DFT results

According to DFT (r2SCAN), Li3AlF6 (lithium hexafluoroaluminate) in No. 33 has a mean onsite force constant of the lithium atoms of 62 N/m, a mean onsite force constant of the aluminum atoms of 409 N/m and a mean onsite force constant of the fluorine atoms of 141 N/m.
According to DFT (r2SCAN), ZnGeN2 in P21/c has a mean onsite force constant of the zinc atoms of 166 N/m, a mean onsite force constant of the germanium atoms of 440 N/m and a mean onsite force constant of the nitrogen atoms of 304 N/m.
According to DFT (r2SCAN), Pd2YSi2 in No. 139 has a mean onsite force constant of the yttrium atoms of 94 N/m, a mean onsite force constant of the palladium atoms of 122 N/m and a mean onsite force constant of the silicon atoms of 158 N/m.
According to r²SCAN+rVV10, 1T-Gd2CCl2 in P-3m1 has a mean onsite force constant of the gadolinium atoms of 163 N/m, a mean onsite force constant of the carbon atoms of 115 N/m and a mean onsite force constant of the chlorine atoms of 71 N/m.
According to r²SCAN+U, MoInO4 in No. 14 has a mean onsite force constant of the indium atoms of 250 N/m, a mean onsite force constant of the molybdenum atoms of 499 N/m and a mean onsite force constant of the oxygen atoms of 213 N/m.
According to DFT (r2SCAN), Zn2Tm in No. 74 has a mean onsite force constant of the thulium atoms of 87 N/m and a mean onsite force constant of the zinc atoms of 87 N/m.
At the r²SCAN+U level, Ba3FeRhO6 in R-3c shows a mean onsite force constant of the barium atoms of 114 N/m, a mean onsite force constant of the iron atoms of 189 N/m, a mean onsite force constant of the rhodium atoms of 486 N/m and a mean onsite force constant of the oxygen atoms of 147 N/m.
According to DFT (r2SCAN), CuGe2P3 in No. 9 has a mean onsite force constant of the copper atoms of 118 N/m, a mean onsite force constant of the germanium atoms of 203 N/m and a mean onsite force constant of the phosphorus atoms of 196 N/m.